crystal & symmetry & method & remark & heat of formation [eV/atom] \\
\hline
Ge$_2$Si$_2$C & Imm2 & AM05 & doubtful: it includes the strain energy of another functional's geometry & 0.4 \\
Sr2RuH6 & Fm-3m & r2SCAN & - & -0.7 \\
ordered Mg$_{0.5}$Zn$_{1.5}$Rh & P2$_1$/m & r2SCAN & - & -0.4 \\
ZrPt$_4$Au$_4$ & I4/mmm & WC & doubtful: it includes the strain energy of another functional's geometry & -0.3 \\
AuIn$_2$Sn$_2$Sb & R$\bar{3}$m & PET-OMat-S (machine-learned potential) & - & 0.0 \\
Zn$_2$GeSi$_2$O$_8$ & C2/m & MACE-MPA-0 (machine-learned potential) & - & -2.1 \\
YScAg$_4$ & P4/mmm & r2SCAN+rVV10 & - & -0.3 \\
Nb12SeS3 & Fm-3 & PBEsol & - & -0.3 \\
VHf$_2$Se$_4$S$_2$ & C2/m & HSE06 & doubtful: it includes the strain energy of another functional's geometry & -1.3 \\
V$_5$MnRu$_6$ & Cmmm & HSE06 & not the ground state; doubtful: it includes the strain energy of another functional's geometry & -0.4 \\
IrCo$_2$Ni & P$\bar{6}$m2 & PBEsol & - & 0.1 \\
TiV$_6$Mo$_5$ & Cmmm & r2SCAN & - & -0.1 \\
CuNiAl$_4$Ru$_4$ & P4/m & r2SCAN & - & -0.5 \\
CoPdSi4 & R-3m & r2SCAN & - & -0.3 \\
Sr$_3$Au$_2$Ge$_2$ & C2/m & optPBE-vdW & doubtful: it includes the strain energy of another functional's geometry & -0.7 \\
Sr$_2$CaIn$_4$O$_9$ & R32 & SevenNet-0+D3(BJ) (machine-learned potential) & - & -2.1 \\